{"compound": "ZrO2 (amorphous)", "system": "reaction Zr-O + H2S → Zr-SH + H-O of one molecule with one Zr-O bond, single typical site: bond length 2.04 Å, Zr under attack with 6 O neighbors, departing O with 3 Zr neighbors and angles to the bond of 106° and 142°", "method": "PBE0-D3(BJ) on r2SCAN+rVV10 geometries", "remark": "a learned potential made the glass", "calculated zone-centre energy gap of the cell prior to the molecule's arrival [eV]": 6.01, "calculated Γ-point electronic gap of the cell in the initial state (molecule in place, not yet reacted) [eV]": 5.42}
{"compound": "amorphous In2O3 capped with amorphous HfO2", "system": "added Al atom (bonded to 5 O at 1.84 to 1.91 Å; 0.3 Å into the amorphous In2O3 from the interface) at Al on In's site with added H (charge +1; 1.0 Å into the amorphous HfO2 from the interface) in a stack", "method": "r2SCAN ΔSCF on HSE06 geometries", "remark": "atoms' shifts narrowly missed their lab check; one small model of the interface", "Al 2p core-level binding energy referenced to the a-In2O3 VBM (calibrated against one experimental line) [eV]": 72.49}
{"compound": "hydroxyl-covered monoclinic HfO2(-111) with OH densities of 2.3 nm⁻² (terminal) and 2.3 nm⁻² (bridging)", "system": "surface O atom (bonded to H and Hf, and to Si of the adsorbate; accepting an H bond from O; level with the adsorbate-free surface's top heavy atom) beside intact adsorbed SiH3(NMe2), coverage 0.76 × 10¹⁴ cm⁻²", "method": "r2SCAN on r2SCAN+rVV10 geometries", "ground-state partial charge on O from Bader analysis [e]": -1.39, "final-state partial charge on O from Bader analysis, including the charge of the core hole [e]": -0.86}
{"compound": "amorphous SiO2 with 2.1 OSiMe3 and 2.1 OH per nm²", "system": "etch step (*O)3Si(OSi(CH3)3) + HF(g) + H2O(g) → (*O)2SiF(OSi(CH3)3) + *OH + H2O(g) (HF breaking the Si-O back bond, with H2O as the proton's relay), at the Si that starts bonded to O at 1.59, O at 1.61, O at 1.65 and O at 1.65 Å, whose 1.61 Å bond breaks, 1.45 nm² cell", "method": "r2SCAN+rVV10", "remark": "one patch of a glass that a learned potential made; one site of one small amorphous model; the saddle covers only part of the step", "Si-F distance at the transition state (a bond that the reaction forms) [Å]": 1.75, "transition-state O-H distance, shorter of the two bonds made [Å]": 0.99, "transition-state O-H distance, longer of the two bonds made [Å]": 1.29, "scissile F–H bond length in the transition structure [Å]": 1.77, "scissile O–H bond length in the transition structure [Å]": 1.16, "scissile Si–O bond length in the transition structure [Å]": 1.74}